We ran r²SCAN+rVV10 on CsPaH2Cl8 (P-1) and found that its ⟨V_Bader⟩(Cs) is 37.5 Å^3, its ⟨V_Bader⟩(Pa) is 17.5 Å^3, its ⟨V_Bader⟩(H) is 4.1 Å^3 and its ⟨V_Bader⟩(Cl) is 32.2 Å^3.